Relaxed structures from a DFT study of an N vacancy near the interface of Al2SiO5 on GaN(0001)

They can include metastable forms and reference structures, such as a clean host or a free molecule. Learned potentials proposed many of the starting structures, and made any amorphous part.

A periodic cell (Al30Ga75H4N74O76Si15, charge +1), relaxed in r2SCAN:
274
Lattice="11.4785 0 0 -0.4415 11.47 0 0.5053 -0.5656 23.5528" pbc="T T T"
N 3.582 0.928 0.041
N 7.238 8.608 0.039
N 0.992 10.14 0.049
N 0.465 1.666 0.069
N 2.693 3.961 0.094
N 8.073 5.556 0.076
N 10.283 7.848 0.065
N 9.384 10.875 0.087
Ga 8.453 0.726 0.489
Ga 5.383 1.497 0.492
Ga 7.568 3.737 0.54
Ga 3.639 7.536 0.526
Ga 10.683 3.008 0.636
Ga 4.508 4.518 0.576
Ga 1.417 5.302 0.621
Ga 9.874 6.007 0.601
Ga 6.694 6.83 0.615
Ga 5.848 9.834 0.553
Ga 2.821 10.551 0.582
Ga 2.237 2.195 0.689
Ga 0.586 8.332 0.652
Ga 8.934 9.08 0.716
Ga -0.33 11.384 0.719
N 8.468 0.689 2.478
N 5.392 1.447 2.479
N 7.598 3.741 2.514
N 3.617 7.563 2.53
N 5.848 9.881 2.525
N 2.28 2.194 2.639
N 10.689 2.981 2.608
N 4.509 4.498 2.553
N 1.428 5.3 2.58
N 9.827 6.04 2.566
N 6.724 6.811 2.578
N 0.562 8.339 2.59
N 8.949 9.102 2.638
N 2.759 10.619 2.552
N -0.344 11.392 2.661
Ga 6.71 0.185 3.161
Ga 3.648 0.919 3.187
Ga 0.519 1.712 3.24
Ga 8.899 2.465 3.162
Ga 5.833 3.23 3.155
Ga 2.752 4.01 3.185
Ga 11.146 4.779 3.203
Ga 8.045 5.528 3.173
Ga 4.947 6.291 3.163
Ga 1.888 7.068 3.225
Ga 10.274 7.817 3.224
Ga 7.155 8.593 3.197
Ga 4.083 9.338 3.169
Ga 1.012 10.114 3.228
Ga 9.339 10.898 3.216
N 6.716 0.182 5.127
N 8.942 2.451 5.122
N 5.841 3.227 5.118
N 2.735 3.983 5.149
N 8.053 5.521 5.134
N 4.946 6.287 5.127
N 4.071 9.352 5.137
N 3.615 0.93 5.151
N 11.157 4.74 5.152
N 1.87 7.068 5.174
N 10.274 7.822 5.174
N 7.161 8.595 5.152
N 0.989 10.14 5.18
N 9.372 10.9 5.166
Ga 11.565 -0.117 5.838
Ga 8.474 0.686 5.795
Ga 5.397 1.457 5.779
Ga 2.343 2.219 5.819
Ga 10.695 2.968 5.768
Ga 7.604 3.739 5.765
Ga 4.522 4.51 5.772
Ga 1.436 5.28 5.797
Ga 9.816 6.03 5.776
Ga 6.711 6.798 5.764
Ga 3.648 7.567 5.795
Ga 0.555 8.339 5.829
Ga 8.926 9.088 5.795
Ga 5.83 9.863 5.787
Ga 2.763 10.612 5.825
N 8.495 0.684 7.737
N 5.378 1.46 7.721
N 10.71 2.961 7.707
N 7.606 3.728 7.713
N 4.503 4.507 7.719
N 1.438 5.275 7.737
N 9.835 6.031 7.713
N 6.706 6.794 7.713
N 3.647 7.561 7.739
N 8.934 9.091 7.744
N 5.827 9.866 7.738
N 11.57 -0.088 7.779
N 2.295 2.199 7.763
N 0.569 8.36 7.776
N 2.75 10.611 7.782
Ga 6.713 0.192 8.346
Ga 8.053 5.531 8.309
Ga 3.645 0.913 8.414
Ga 0.523 1.694 8.409
Ga 8.936 2.467 8.369
Ga 5.824 3.246 8.365
Ga 2.755 4.012 8.396
Ga 11.158 4.757 8.354
Ga 4.947 6.279 8.403
Ga 1.893 7.059 8.394
Ga 10.276 7.819 8.366
Ga 7.155 8.576 8.362
Ga 4.075 9.321 8.431
Ga 9.341 10.864 8.426
Ga 0.998 10.133 8.477
N 8.074 5.545 10.23
N 6.711 0.224 10.264
N 8.953 2.487 10.325
N 5.815 3.263 10.306
N 11.168 4.746 10.299
N 1.895 7.051 10.322
N 10.306 7.807 10.297
N 7.145 8.566 10.299
N 3.637 0.913 10.376
N 0.504 1.689 10.356
N 2.742 4.001 10.357
N 4.938 6.256 10.357
N 4.071 9.295 10.379
N 9.312 10.855 10.397
N 0.978 10.169 10.482
Ga 5.405 1.463 10.94
Ga 2.289 2.203 10.893
Ga 7.6 3.792 10.852
Ga 9.831 6.034 10.854
Ga 6.718 6.775 10.892
Ga 0.579 8.318 10.949
Ga 5.845 9.88 10.901
Ga 8.439 0.711 10.963
Ga 10.698 3.003 10.986
Ga 1.432 5.298 10.966
Ga 8.91 9.014 11.007
Ga 11.486 -0.069 11.056
Ga 4.503 4.506 11.053
Ga 3.639 7.52 11.118
Ga 2.817 10.586 11.121
H 9.031 8.665 12.486
O 6.019 10.358 12.603
O 2.234 2.086 12.748
O 7.575 3.826 12.697
O 9.793 5.671 12.697
O 6.839 6.402 12.675
O 8.354 1.084 12.828
O 5.456 1.815 12.795
O 0.955 8.184 12.753
O 11.09 0.37 12.901
O 11.103 3.155 12.882
O 4.158 4.16 12.916
O 1.182 5.452 12.863
O 3.566 7.07 12.892
O 3.308 10.427 12.882
Al 7.114 2.258 13.411
Al 0.617 1.776 13.521
Al 11.136 4.83 13.498
Al 8.192 5.428 13.508
Al 3.868 2.235 13.607
Al 2.155 6.649 13.8
Al 9.506 0.177 13.887
O 8.14 10.089 14.015
Si 6.452 10.08 14.095
Si 0.55 8.823 14.185
Al 6.35 7.043 14.281
O 1.332 10.208 14.439
Si 2.874 10.79 14.379
Si 4.28 4.76 14.452
O 10.491 8.888 14.477
O 3.463 0.888 14.642
O 8.127 7.033 14.614
O 5.935 8.651 14.614
O 5.565 5.594 14.845
O 8.77 4.472 14.872
Al 8.835 8.63 14.856
O 7.116 2.407 15.08
O 4.091 3.247 15.137
O 2.951 5.51 15.104
O 1.156 7.542 15.081
O 6.476 -0.276 15.155
O 0.789 1.736 15.193
O 11.198 5.25 15.271
O 9.731 0.758 15.462
O 3.554 10.274 15.842
Si 9.765 4.759 16.037
Al 0.097 6.763 16.437
O 8.621 9.223 16.429
Al 5.614 -0.371 16.647
Al 1.069 0.84 16.581
Si 6.681 2.446 16.576
O 5.316 1.527 16.842
Al 3.641 2.405 16.756
O 10.107 3.379 16.875
O 0.76 10.591 16.879
Al 9.499 1.369 17.009
O 1.767 3.521 16.985
Al 2.777 5.051 16.973
O 9.692 6.12 16.957
O 6.617 3.9 17.223
O 2.697 0.988 17.303
O 1.46 6.19 17.423
O 11.155 8.16 17.401
Al 2.657 10.644 17.39
O 7.784 1.615 17.527
Al 11.713 3.254 17.726
O 4.014 3.896 17.747
O 3.89 6.622 17.696
O 6.706 6.796 17.734
Si 8.143 9.705 17.838
O 6.53 10.135 17.757
O 11.308 1.399 17.89
Si 0.39 9.434 17.973
O 9.368 -0.276 18.232
Al 8.428 6.746 18.227
O 2.024 9.066 18.194
O 4.211 10.814 18.213
Al 2.408 7.336 18.447
Si 5.317 6.909 18.526
Al 5.567 4.091 18.593
O 8.436 8.453 18.84
O 11.317 4.105 19.195
Al 5.441 10.073 19.216
O 11.247 10.2 19.218
Al 10.749 0.152 19.255
O 8.82 5.319 19.275
O 4.961 8.311 19.294
Al 7.537 1.726 19.379
O 9.157 2.548 19.466
O 6.199 2.82 19.641
O 5.384 5.591 19.553
Si 9.749 4.098 19.674
O 7.094 0.078 19.957
O 2.065 6.966 20.052
O 10.679 0.901 20.91
O 5.35 10.031 21.085
O 1.748 -0.367 21.313
O 1.413 2.566 21.313
O 10.106 3.823 21.306
O 2.328 4.724 21.31
O 9.389 7.298 21.3
O 6.356 7.495 21.345
O 7.655 1.96 21.352
O 4.607 2.606 21.421
O 2.927 9.043 21.371
O 8.045 9.864 21.351
Al 9.428 2.144 21.53
Si 6.238 2.93 21.506
Al 0.456 4.231 21.549
O 6.699 4.473 21.504
Al 5.671 5.872 21.494
O 0.286 6.026 21.475
Si 2.419 6.354 21.492
O 4.052 6.678 21.506
Al 4.612 8.435 21.508
O 0.229 8.653 21.459
Si 6.756 10.809 21.474
Al 7.933 8.142 21.682
Al 0.825 0.991 21.758
Al 3.048 3.203 21.792
Si 1.518 9.594 21.818
Si 10.874 7.316 21.857
H 4.031 0.37 22.572
H 8.541 5.002 22.608
H 9.903 10.232 22.62
N 7.176 -0.34 23.256
N 9.465 1.935 23.434
N 6.312 2.692 23.423
N 2.315 6.524 23.372
N 11.692 4.17 23.513
N 5.474 5.715 23.529
N 4.632 8.739 23.49

A periodic cell (Al30Ga75H4N74O76Si15, charge +2, net moment 1 μB), relaxed in r2SCAN:
274
Lattice="11.4785 0 0 -0.4415 11.47 0 0.5053 -0.5656 23.5528" pbc="T T T"
N 3.59 0.918 0.022
N 7.235 8.607 0.03
N 0.998 10.127 0.038
N 0.463 1.666 0.081
N 2.694 3.968 0.073
N 8.068 5.555 0.072
N 10.282 7.848 0.056
N 9.375 10.869 0.07
Ga 8.449 0.723 0.478
Ga 5.388 1.493 0.484
Ga 7.559 3.739 0.529
Ga 3.637 7.534 0.509
Ga 5.846 9.831 0.541
Ga 2.262 2.197 0.639
Ga 10.664 3.027 0.591
Ga 4.509 4.52 0.562
Ga 1.411 5.3 0.599
Ga 9.871 6.008 0.582
Ga 6.691 6.831 0.604
Ga 0.585 8.322 0.64
Ga 2.825 10.544 0.566
Ga 8.93 9.073 0.704
Ga -0.336 11.355 0.673
N 8.469 0.687 2.475
N 5.392 1.445 2.477
N 7.593 3.742 2.509
N 4.505 4.498 2.546
N 3.614 7.561 2.522
N 5.845 9.879 2.519
N 2.756 10.618 2.545
N 2.298 2.196 2.612
N 10.67 2.996 2.586
N 1.424 5.295 2.568
N 9.823 6.04 2.556
N 6.721 6.81 2.571
N 0.56 8.333 2.583
N 8.946 9.1 2.63
N -0.351 11.37 2.635
Ga 0.514 1.709 2.981
Ga 8.886 2.464 3.148
Ga 5.827 3.23 3.145
Ga 6.709 0.179 3.153
Ga 3.653 0.911 3.174
Ga 2.751 4.015 3.168
Ga 11.144 4.789 3.187
Ga 8.041 5.529 3.162
Ga 4.945 6.293 3.151
Ga 1.889 7.064 3.214
Ga 10.271 7.816 3.211
Ga 7.15 8.591 3.186
Ga 4.082 9.334 3.16
Ga 1.016 10.105 3.213
Ga 9.331 10.893 3.202
N 6.724 0.176 5.122
N 3.626 0.921 5.144
N 8.923 2.451 5.114
N 5.829 3.225 5.113
N 2.735 3.989 5.139
N 11.154 4.756 5.142
N 8.049 5.521 5.129
N 4.945 6.292 5.118
N 7.154 8.592 5.145
N 4.068 9.351 5.133
N 1.872 7.056 5.167
N 10.272 7.83 5.167
N 0.995 10.126 5.171
N 9.363 10.896 5.158
Ga 8.472 0.682 5.804
Ga 5.42 1.449 5.78
Ga 10.569 3.086 5.825
Ga 7.577 3.749 5.767
Ga 4.532 4.527 5.773
Ga 1.436 5.279 5.805
Ga 9.803 6.052 5.776
Ga 6.706 6.799 5.764
Ga 3.648 7.568 5.795
Ga 0.561 8.312 5.83
Ga 8.907 9.072 5.796
Ga 5.826 9.859 5.788
Ga 2.767 10.605 5.833
Ga 2.495 2.259 5.877
Ga 11.087 11.194 5.898
N 8.496 0.682 7.74
N 5.377 1.458 7.72
N 10.701 2.968 7.721
N 7.602 3.726 7.712
N 4.501 4.506 7.718
N 1.437 5.272 7.739
N 9.834 6.03 7.71
N 6.705 6.791 7.71
N 3.645 7.558 7.737
N 8.931 9.09 7.742
N 5.826 9.864 7.737
N 11.566 -0.102 7.796
N 2.305 2.2 7.778
N 0.568 8.357 7.774
N 2.748 10.609 7.785
Ga 8.05 5.531 8.316
Ga 6.711 0.187 8.352
Ga 3.655 0.899 8.437
Ga 0.522 1.691 8.404
Ga 8.919 2.462 8.393
Ga 5.82 3.245 8.375
Ga 2.757 4.025 8.42
Ga 11.159 4.771 8.377
Ga 4.947 6.279 8.41
Ga 1.894 7.058 8.403
Ga 10.274 7.818 8.373
Ga 7.15 8.572 8.369
Ga 4.076 9.316 8.438
Ga 1.007 10.121 8.501
Ga 9.325 10.857 8.45
N 8.073 5.543 10.233
N 6.71 0.223 10.265
N 0.502 1.688 10.347
N 8.95 2.485 10.335
N 5.812 3.262 10.311
N 11.167 4.747 10.309
N 1.893 7.048 10.326
N 10.304 7.806 10.299
N 7.144 8.564 10.302
N 3.638 0.908 10.386
N 2.74 4.002 10.369
N 4.937 6.254 10.36
N 4.07 9.292 10.382
N 9.309 10.852 10.407
N 0.978 10.166 10.489
Ga 2.287 2.201 10.9
Ga 7.596 3.793 10.865
Ga 9.827 6.035 10.868
Ga 6.717 6.773 10.9
Ga 5.844 9.877 10.908
Ga 8.434 0.706 10.979
Ga 5.407 1.461 10.952
Ga 10.698 3.002 10.996
Ga 1.43 5.299 10.986
Ga 0.576 8.314 10.959
Ga 8.907 9.009 11.018
Ga 11.486 -0.068 11.066
Ga 4.504 4.507 11.069
Ga 3.637 7.517 11.127
Ga 2.818 10.58 11.137
H 9.037 8.659 12.494
O 6.034 10.37 12.602
O 2.233 2.082 12.749
O 7.575 3.825 12.706
O 9.791 5.67 12.703
O 6.838 6.397 12.679
O 8.358 1.082 12.835
O 5.459 1.813 12.8
O 0.952 8.185 12.754
O 11.093 0.371 12.903
O 11.104 3.154 12.883
O 4.157 4.154 12.924
O 1.177 5.449 12.874
O 3.563 7.058 12.894
O 3.317 10.41 12.889
Al 7.117 2.254 13.419
Al 0.618 1.776 13.531
Al 11.128 4.827 13.514
Al 8.192 5.424 13.523
Al 3.867 2.231 13.614
Al 2.159 6.639 13.815
Al 9.51 0.173 13.896
O 8.145 10.084 14.023
Si 6.456 10.08 14.097
Si 0.552 8.82 14.189
Al 6.347 7.04 14.287
O 1.332 10.206 14.44
Si 2.876 10.782 14.384
Si 4.282 4.754 14.463
O 10.492 8.876 14.482
O 3.464 0.88 14.639
O 8.123 7.025 14.621
O 5.931 8.65 14.604
O 5.568 5.588 14.85
O 8.796 4.464 14.874
Al 8.836 8.621 14.865
O 7.127 2.409 15.085
O 4.093 3.24 15.143
O 2.953 5.503 15.113
O 1.165 7.543 15.084
O 6.48 -0.275 15.155
O 0.796 1.752 15.2
O 11.205 5.255 15.283
O 9.742 0.764 15.466
O 3.558 10.272 15.846
Si 9.775 4.765 16.051
Al 0.099 6.772 16.439
O 8.62 9.21 16.438
Al 5.619 -0.374 16.647
Al 1.078 0.862 16.593
Si 6.693 2.448 16.58
O 5.329 1.528 16.847
Al 3.662 2.404 16.767
O 10.112 3.4 16.914
O 0.762 10.61 16.883
Al 9.507 1.36 17.017
O 1.757 3.529 17.02
Al 2.771 5.05 16.985
O 9.692 6.133 16.961
O 6.63 3.902 17.225
O 2.708 0.997 17.308
O 1.458 6.196 17.43
O 11.158 8.173 17.398
Al 2.66 10.651 17.392
O 7.795 1.617 17.53
O 4.022 3.901 17.746
O 3.889 6.628 17.7
O 6.703 6.806 17.733
Al 11.712 3.264 17.768
Si 8.142 9.704 17.842
O 6.53 10.133 17.754
O 11.308 1.406 17.907
Si 0.393 9.445 17.97
O 9.372 -0.278 18.231
Al 8.426 6.756 18.225
O 2.027 9.075 18.192
O 4.214 10.819 18.214
Al 2.408 7.347 18.443
Si 5.316 6.915 18.527
Al 5.575 4.097 18.589
O 8.43 8.458 18.853
Al 5.442 10.078 19.215
O 11.254 10.202 19.224
Al 10.751 0.148 19.259
O 11.322 4.098 19.261
O 8.814 5.324 19.272
O 4.959 8.314 19.306
Al 7.53 1.72 19.373
O 9.148 2.55 19.487
O 6.197 2.82 19.638
O 5.389 5.594 19.552
Si 9.729 4.104 19.692
O 7.097 0.071 19.946
O 2.064 6.982 20.05
O 10.673 0.901 20.914
O 5.353 10.035 21.087
O 1.747 -0.364 21.324
O 1.41 2.561 21.307
O 10.073 3.832 21.326
O 2.324 4.723 21.28
O 9.388 7.296 21.295
O 6.357 7.492 21.341
O 7.638 1.94 21.355
O 4.602 2.591 21.416
O 2.934 9.052 21.361
O 8.05 9.87 21.353
Al 9.412 2.142 21.517
Si 6.23 2.922 21.495
Al 0.445 4.232 21.488
O 6.694 4.464 21.504
Al 5.672 5.869 21.482
O 0.288 6.029 21.464
Si 2.417 6.351 21.478
O 4.051 6.673 21.502
Al 4.616 8.431 21.483
O 0.228 8.655 21.452
Si 6.758 10.813 21.469
Al 7.932 8.145 21.666
Al 0.818 0.991 21.755
Al 3.045 3.206 21.766
Si 10.874 7.318 21.845
Si 1.522 9.59 21.803
H 4.053 0.354 22.553
H 8.536 4.998 22.604
H 9.877 10.223 22.603
N 7.177 -0.344 23.257
N 9.453 1.931 23.426
N 6.306 2.689 23.422
N 2.314 6.517 23.362
N 11.689 4.176 23.487
N 5.474 5.715 23.524
N 4.632 8.734 23.481

A periodic cell (Al30Ga75H4N74O76Si15, charge +3), relaxed in r2SCAN:
274
Lattice="11.4785 0 0 -0.4415 11.47 0 0.5053 -0.5656 23.5528" pbc="T T T"
N 3.602 0.907 0.003
N 7.233 8.605 0.021
N 1.007 10.11 0.03
N 0.462 1.667 0.129
N 2.697 3.978 0.053
N 8.064 5.556 0.069
N 10.282 7.85 0.05
N 9.365 10.864 0.052
Ga 8.445 0.721 0.47
Ga 5.395 1.489 0.476
Ga 7.548 3.742 0.52
Ga 3.635 7.533 0.493
Ga 5.845 9.829 0.528
Ga 2.303 2.204 0.599
Ga 10.635 3.057 0.56
Ga 4.509 4.525 0.551
Ga 1.406 5.298 0.582
Ga 9.866 6.013 0.568
Ga 6.688 6.833 0.592
Ga 0.587 8.309 0.632
Ga 2.829 10.537 0.554
Ga -0.343 11.312 0.635
Ga 8.924 9.068 0.693
N 8.47 0.687 2.472
N 5.391 1.441 2.475
N 7.586 3.743 2.506
N 4.5 4.499 2.541
N 3.611 7.561 2.515
N 5.841 9.878 2.513
N 2.754 10.617 2.541
N 2.308 2.196 2.588
N 10.652 3.009 2.571
N 1.42 5.29 2.56
N 9.818 6.043 2.55
N 6.718 6.81 2.565
N 0.56 8.329 2.58
N 8.941 9.101 2.624
N -0.357 11.353 2.613
Ga 0.506 1.706 2.707
Ga 6.709 0.175 3.144
Ga 8.877 2.465 3.134
Ga 5.82 3.229 3.131
Ga 4.942 6.295 3.136
Ga 3.652 0.908 3.161
Ga 2.747 4.013 3.151
Ga 11.14 4.793 3.171
Ga 8.037 5.53 3.151
Ga 1.89 7.059 3.203
Ga 10.269 7.818 3.198
Ga 7.145 8.589 3.173
Ga 4.08 9.332 3.151
Ga 1.016 10.101 3.198
Ga 9.329 10.891 3.189
N 6.736 0.168 5.118
N 3.635 0.912 5.138
N 8.904 2.45 5.109
N 5.812 3.222 5.107
N 2.732 3.99 5.131
N 11.15 4.772 5.134
N 8.046 5.521 5.125
N 4.944 6.299 5.109
N 7.143 8.589 5.136
N 4.063 9.352 5.13
N 1.877 7.041 5.161
N 10.271 7.844 5.16
N 1.001 10.115 5.165
N 9.36 10.895 5.152
Ga 8.474 0.679 5.814
Ga 5.447 1.436 5.778
Ga 7.541 3.759 5.765
Ga 4.54 4.549 5.77
Ga 1.436 5.274 5.813
Ga 9.789 6.084 5.774
Ga 6.701 6.8 5.762
Ga 3.648 7.569 5.795
Ga 0.573 8.281 5.828
Ga 8.88 9.058 5.795
Ga 5.82 9.855 5.787
Ga 2.769 10.6 5.842
Ga 2.68 2.307 5.941
Ga 10.41 3.235 5.89
Ga 11.042 11 5.965
N 8.495 0.679 7.745
N 5.375 1.457 7.717
N 10.694 2.97 7.722
N 7.6 3.723 7.709
N 4.496 4.503 7.715
N 1.435 5.27 7.743
N 9.832 6.029 7.706
N 6.703 6.789 7.707
N 3.643 7.555 7.736
N 8.93 9.091 7.739
N 5.824 9.861 7.735
N 11.562 -0.114 7.806
N 2.311 2.199 7.784
N 0.567 8.356 7.771
N 2.747 10.605 7.79
Ga 8.047 5.531 8.321
Ga 6.707 0.182 8.359
Ga 0.521 1.688 8.399
Ga 8.904 2.455 8.416
Ga 5.816 3.244 8.383
Ga 2.757 4.037 8.444
Ga 11.162 4.784 8.398
Ga 4.946 6.279 8.416
Ga 1.895 7.058 8.412
Ga 10.272 7.818 8.38
Ga 7.146 8.568 8.374
Ga 4.079 9.309 8.445
Ga 3.664 0.885 8.459
Ga 1.017 10.11 8.525
Ga 9.31 10.851 8.476
N 8.073 5.541 10.233
N 6.708 0.222 10.266
N 0.5 1.687 10.335
N 8.947 2.482 10.346
N 5.81 3.261 10.315
N 11.165 4.747 10.317
N 1.89 7.046 10.329
N 10.302 7.806 10.301
N 7.142 8.561 10.301
N 3.638 0.905 10.396
N 2.739 4.002 10.38
N 4.936 6.252 10.362
N 4.068 9.289 10.386
N 9.307 10.848 10.421
N 0.978 10.164 10.499
Ga 2.285 2.199 10.907
Ga 7.594 3.795 10.877
Ga 9.824 6.035 10.879
Ga 6.715 6.771 10.908
Ga 5.842 9.874 10.914
Ga 8.428 0.7 10.997
Ga 5.409 1.46 10.963
Ga 10.697 3 11.008
Ga 1.428 5.299 11.005
Ga 0.573 8.309 10.971
Ga 8.902 9.002 11.029
Ga 11.486 -0.068 11.076
Ga 4.505 4.507 11.084
Ga 3.635 7.514 11.135
Ga 2.82 10.575 11.153
H 9.022 8.636 12.502
O 6.055 10.382 12.598
O 7.576 3.825 12.714
O 9.79 5.671 12.707
O 6.839 6.394 12.682
O 8.365 1.083 12.844
O 5.463 1.814 12.806
O 2.233 2.079 12.75
O 0.958 8.185 12.758
O 11.099 0.374 12.906
O 11.107 3.153 12.884
O 4.157 4.151 12.93
O 1.171 5.447 12.884
O 3.561 7.045 12.896
O 3.331 10.4 12.897
Al 7.122 2.253 13.427
Al 0.622 1.779 13.542
Al 11.121 4.825 13.531
Al 8.194 5.425 13.536
Al 3.869 2.23 13.619
Al 2.16 6.633 13.828
Al 9.516 0.171 13.906
O 8.153 10.082 14.029
Si 6.464 10.083 14.097
Si 0.556 8.821 14.193
Al 6.346 7.041 14.291
O 1.336 10.208 14.441
Si 2.881 10.779 14.39
Si 4.285 4.752 14.471
O 10.495 8.873 14.479
O 3.466 0.878 14.638
O 8.121 7.021 14.627
O 5.93 8.653 14.593
O 8.826 4.46 14.873
O 5.572 5.586 14.853
Al 8.841 8.616 14.872
O 7.145 2.414 15.09
O 4.098 3.236 15.147
O 2.954 5.498 15.121
O 1.172 7.548 15.089
O 6.487 -0.271 15.153
O 0.805 1.769 15.209
O 11.216 5.263 15.295
O 9.758 0.767 15.471
O 3.566 10.274 15.85
Si 9.787 4.773 16.065
Al 0.103 6.783 16.445
O 8.625 9.201 16.446
Al 5.628 -0.375 16.646
Al 1.091 0.887 16.606
Si 6.71 2.451 16.584
O 5.347 1.53 16.849
Al 3.689 2.403 16.773
O 0.769 10.631 16.889
Al 9.517 1.342 17.029
O 10.117 3.422 16.95
Al 2.766 5.051 16.995
O 9.694 6.148 16.963
O 1.747 3.54 17.052
O 6.646 3.905 17.229
O 2.723 1.01 17.314
O 1.458 6.205 17.437
O 11.163 8.19 17.395
Al 2.668 10.662 17.394
O 7.808 1.617 17.535
O 4.031 3.905 17.742
O 3.89 6.633 17.703
O 6.702 6.815 17.73
Al 11.709 3.275 17.805
Si 8.145 9.702 17.847
O 6.535 10.133 17.751
O 11.31 1.415 17.924
Si 0.401 9.46 17.97
O 9.383 -0.28 18.233
Al 8.424 6.764 18.221
O 2.034 9.087 18.189
O 4.222 10.826 18.215
Al 2.411 7.359 18.44
Si 5.316 6.921 18.526
Al 5.583 4.103 18.584
O 8.428 8.461 18.866
Al 5.448 10.083 19.213
O 11.27 10.21 19.233
Al 10.758 0.148 19.268
O 11.324 4.093 19.319
O 8.809 5.33 19.27
O 4.958 8.318 19.314
Al 7.526 1.717 19.369
O 9.14 2.553 19.506
O 6.195 2.819 19.636
O 5.393 5.598 19.55
Si 9.711 4.111 19.709
O 7.106 0.065 19.938
O 2.063 7 20.048
O 10.667 0.902 20.927
O 5.36 10.039 21.088
O 2.321 4.721 21.248
O 1.402 2.556 21.322
O 10.044 3.844 21.344
O 9.389 7.292 21.292
O 6.358 7.49 21.336
O 2.942 9.071 21.347
O 1.736 -0.357 21.356
O 7.622 1.925 21.359
O 4.595 2.575 21.411
Al 0.435 4.234 21.437
O 0.228 8.659 21.448
O 8.058 9.873 21.355
Al 9.396 2.145 21.507
Si 6.22 2.915 21.484
O 6.685 4.457 21.505
Al 5.671 5.868 21.471
O 0.295 6.035 21.458
Si 2.412 6.347 21.465
O 4.047 6.672 21.499
Al 4.618 8.43 21.461
Si 6.765 10.816 21.464
Al 7.933 8.145 21.65
Al 3.042 3.209 21.745
Al 0.804 0.995 21.776
Si 10.876 7.32 21.835
Si 1.526 9.587 21.793
H 4.074 0.336 22.532
H 8.536 4.996 22.601
H 9.845 10.215 22.585
N 7.181 -0.347 23.256
N 9.439 1.931 23.419
N 6.299 2.686 23.422
N 2.314 6.51 23.354
N 11.685 4.187 23.468
N 5.474 5.716 23.52
N 4.632 8.731 23.472
